Simulation summary

According to r2SCAN+rVV10, initially bare α-Al2O3(1-102), after adsorbing 12.3 HF per nm² (1.22 nm² cell) (remark: a rebuilt layer, which a real surface needn't reach) has a nbb,broken per simulation cell of 20.
At the r2SCAN+rVV10 level, InP(110) slab, initially bare, with Br surface coverage of 2.7 atoms per square nanometre (periodic surface cell, 1.47 nm² in area) (remark: a rebuilt layer, which a real surface needn't reach) shows a nbb,broken per simulation cell of 4.
At the r2SCAN+rVV10 level, initially bare W(110), after adsorbing 4.7 I per nm² (0.85 nm² cell) shows a nbb,broken per simulation cell of 0.